Computed values

CsRbAu2Cl2F4 (Cm)
functional: HSE03
remark: doubtful: it includes the strain energy of another functional's geometry
mixing enthalpy with respect to C2/m CsAuClF$_2$ and C2/m RbAuClF$_2$: 1.249 meV/atom